PBEsol on HSE06 geometries gives a vacancy of In next to a vacancy of O in bixbyite In2O3 in Ia-3 (charge 0, spin 1/2, on the In site with 6 O at a mean 2.19 Å, about C1 symmetry, nucleus: In with 6 O at 2.09 to 2.22 Å, 2.17 Å from the atom with the most spin) (remark: this charge is never the stable one) a quadrupole coupling eQVzz/h of ¹¹⁵In of -137 MHz and a net spin on the atom (in its Voronoi cell) of -0.007 electrons.